| Formula | Space group | Theory | Remark | top zone-centre optical mode [cm-1] |
|---|---|---|---|---|
| Ga4TeSeS2 | P3m1, trigonal | PET-OMat-S+D3(BJ) (machine-learned potential) | without LO-TO splitting | 322 |